Calculated properties

MnAl2 (P4/mmm, No. 123) was studied in PBEsol, where its E_f equals -0.18 eV per atom. Ca3Sr3As4P2 (P-62m, No. 189) was studied in PET-OMAD-S (machine-learned potential), where its E_f equals -1.08 eV per atom. Ge2Nb2O7 (C2/m, No. 12) was studied in PBEsol, where its E_f equals -2.10 eV per atom. Within PET-OMat-S (machine-learned potential), CoPd5 (Cmmm, No. 65) is found to have an E_f of 0.01 eV per atom. Within PET-OMat-S (machine-learned potential), Cu2Al3 (I4/mmm, No. 139) is found to have an E_f of -0.13 eV per atom. TiZr2 (P6/mmm, No. 191) was studied in r2SCAN+D3(BJ)-ATM, where its E_f equals 0.05 eV per atom. Y3ZnNiCuAl3 (P-6) was studied in MS2 (remark: doubtful: it includes the strain energy of another functional's geometry), where its E_f equals -0.52 eV per atom. Cs2MoBr5 (P4/mmm) was studied in PBEsol (remark: not the ground state), where its E_f equals -1.30 eV per atom.